Simulation summary

rVV10 gives a two-dimensional structure of MgGe<sub>2</sub>I<sub>6</sub> (space group C2/m) (2 layers thick) a computed bandgap of 2.3 eV.
rVV10 predicts that the I<sub>S</sub> defect (site 2 of 3) in arsenic(V) sulfide (As<sub>2</sub>S<sub>5</sub>) (space group C2/c) (site fraction 1/20) (remark: doubtful: the moment doesn't fit the electron count, so bands are partly filled on this k-mesh) has a computed width of the largest electronic gap close to E<sub>F</sub> of 0.964 eV and a computed energy gap between occupied and unoccupied states of 0.000 eV. As measured, undoped As2S5 (amorphous) has an optical gap of 2.2 eV (optical absorption edge).
HISS predicts that the (100) surface plane of Sr<sub>4</sub>PbS<sub>5</sub> (space group I4/mmm) (thickness t = 4.2 Å) has a computed bandgap of 3.3 eV.
MACE-MPA-0 (machine-learned potential) predicts that VPd<sub>2</sub>Ag (space group P4/mmm) has an elastic modulus C<sub>44</sub> of 55.00 GPa, a Hill-averaged Poisson ratio of 0.337, an aggregate compressional wave velocity V<sub>P</sub> of 4.377 km/s, a transverse acoustic velocity v<sub>T</sub> in polycrystalline form of 2.171 km/s and a Debye temperature Θ<sub>D</sub> from the average sound velocity of 290.6 K.
DFT-PBEsol gives TaMoSi (space group P-62m) a K<sub>0</sub> of 245 GPa.
vdW-DF-C09 predicts that Se substituting for Bi (12-fold site) in Ba5Bi2O2 (space group P4/mmm) (1 in 8) (remark: doubtful) has a total spin magnetic moment of the cell of 0.003 μ_B and a largest local spin magnetic moment μ<sub>spin</sub> of 0.000 μ_B.
DFT-PBEsol predicts that the (11-20) surface plane of InGaF<sub>6</sub> (space group R-3) (thickness t = 12.9 Å) has an E<sub>surf</sub> of 0.7 J m⁻².
r2SCAN+SOC gives the (100) surface plane of Pt<sub>2</sub>Sn (space group I4/mmm) (thickness t = 7.8 Å) a near-Fermi-level density of states (DOS, window half-width ≈ 0.2 eV) of 0.557 states/eV per atom.